SG4 run on Ni3Co3WNb (Amm2) finished: calculated band gap = 0.0 eV
r2SCAN meta-GGA run on Mg2Ca7N6 (C2/m), S incorporated on the N sublattice (5-fold site), substitution level 1/12 finished: net spin magnetic moment per cell = 1 μ_B, largest atomic spin magnetic moment = 0.050 μ_B
PBEsol+D3 run on MgCaSrPSb (Cmc21) (remark: doubtful: it includes the strain energy of another functional's geometry) finished: formation energy per atom = -1.1 eV atom⁻¹
r2SCAN meta-GGA run on MnFrSb (P4/nmm), neutral Fr interstitial, 24-atom supercell, elemental reference states finished: formation energy = 3.2 eV